Computed values

Calculations on wurtzite zinc(II) oxide (space group P6_3mc, no. 186) with r2SCAN yield a net magnetic moment of 0.00 μB per atom. Measurements on ZnO (P63mc) find a saturation moment per atom of 0.0045 μB (298 K, defect-induced, 480 nm sputtered oxygen-tuned film; thicker films diamagnetic, SQUID magnetometry).
With PET-MAD, on a structure that it relaxed and DFT didn't, we obtain for CsCl-type CoBe (110) an adsorption energy of Cl by a learned potential, which relaxed the structure of -1.53 eV, an adsorption energy of OH by a learned potential, which relaxed the structure of -1.39 eV and an adsorption energy of Cl less that of OH by a learned potential, which relaxed the structure of -0.15 eV.
Calculations on Cu2Al2SeS3 (space group Pm) with r2SCAN+rVV10 yield a density of 3.90 g/cm³, an energy above competing phases of 16 meV/atom and a cohesive energy of 4.36 eV/atom.
Calculations on Ba3Ir2Ga (21-30) (space group P6_3/mmc, no. 194) with r2SCAN yield a surface energy of 0.64 J/m².
Calculations on Cu4AuSc5O10 (10-110) (space group R-3m, no. 166) with HSE06, with the vacuum from r2SCAN yield an ionisation energy by HSE06 at the most stable face of 5.14 eV and an electron affinity by HSE06 of 1.98 eV.
With r2SCAN+rVV10, we obtain for α-gallia a density of 6.50 g/cm³, an energy above competing phases of 7 meV/atom and a cohesive energy of 5.06 eV/atom. When it is measured, the density is 6.44 g/cm³ (corundum, calculated from unit cell). When Ga2O3 (C2/m) is measured, the cohesive energy is 4.94 eV per atom (heats of formation).
Calculations on trisodium vanadate (Na3VO4) (space group Pnma, no. 62) with r2SCAN yield a volume of 14.8 Å³ per atom.
With r2SCAN, we obtain for Pt4Pb2Si (space group I4/mmm, no. 139) a net magnetic moment of 0.00 μB per atom.
With HSE06, we obtain for K2PbP4O12 (space group I-4, no. 82) a calculated least direct gap of 6.82 eV.
Calculations on Dy-124 (Ba2DyCu4O8) with r2SCAN (remark: 4f moments left out) yield a largest atomic moment of 0.47 μB, a magnetisation of 0.00 T, a size of the spin polarisation at Fermi level of 0.0 % and a lead of parallel spins over the best other order of -40 meV per magnetic atom. When Ba2DyCu4O8 (Cmmm) is measured, the ordered moment is 5.9 μB (powder, for Dy, along c, saturation, neutron diffraction).
Calculations on NaBa3TaO6 (space group R-3c, no. 167) with an optimally tuned hybrid (PBE-based) yield a tuned share of exact exchange at short range of 24.1 % and a spread of the Wannier function that it's tuned on of 1.62 Å².
With r2SCAN, we obtain for CaH2S2 (space group P-3m1, no. 164) a net magnetic moment of 0.00 μB per atom.
Calculations on AcPd2Pb (space group Fm-3m, no. 225) with r2SCAN+rVV10 yield a formation energy of -0.60 eV per atom.
With the DFT code (rVV10), we obtain for BPO4 with the ATS framework at 420 K and 8 bar (undiluted CF4 feed) a barrier through the crystal of 1.00 RT and a log10 of the Henry constant in mmol/(g bar) of 1.22.
Calculations on Ba2Pd3Ge (space group R-3m, no. 166) with r2SCAN yield a formation energy of -0.59 eV per atom.
Calculations on beta-YDS (space group C2/m, no. 12) with r2SCAN yield a density of 4.01 g/cm³, an energy above competing phases of -23 meV/atom and a cohesive energy of 6.91 eV/atom. In the lab, Y2Si2O7 (C2/m) shows a density of 4.02 g/cm³ (β, theoretical (X-ray) density).